Calculated properties

Q: What does vdW-DF-cx give for LaHBrI (R3m) (at 2 gigapascals) (remark: without LO-TO splitting)?
A: The highest Γ-point phonon frequency is 1052 cm⁻¹.

Q: What does DFT-PBEsol give for Sn3SeTe2 (P3m1) (remark: without LO-TO splitting)?
A: The highest Γ-point phonon frequency is 142 cm⁻¹.

Task: estimate the MACE-MPA-0 (machine-learned potential) result for SrMn2C2 (I4/mmm) (remark: without LO-TO splitting).
Answer: highest Γ-point phonon frequency 546 cm⁻¹

Q: What does PET-MAD-S 1.6 (machine-learned potential) give for NbTiMo2Si4 (Pm) (remark: doubtful: it relaxed to a cell whose proportions differ from the given one's by over 8%; without LO-TO splitting)?
A: The highest Γ-point phonon frequency is 462 cm⁻¹.